Computed values

## hexagonal SbNbP2Br2 in P-6m2, hexagonal
PBE+D3(BJ) results
density of states within about 0.2 eV of the Fermi level: 0.571 states/eV per atom

## monoclinic Li4RbCsBr6 in C2/m, monoclinic
PET-OMAD-S (machine-learned potential) results
lowest optical phonon at the zone centre (negative if imaginary): 30.96 cm⁻¹

## tetragonal Ga2CuAgSe4 in I-4, tetragonal, +2% (001) biaxial strain
SevenNet-l3i5 (machine-learned potential) results
volume: 24.5 Å³/atom

## rhombohedral TiSrO3 in R3m, rhombohedral
GGA-PBEsol results
energy of formation: -3.24 eV/atom
measured: TiSrO3 (Pm-3m): formation enthalpy = -1680.7 kJ/mol (298 K)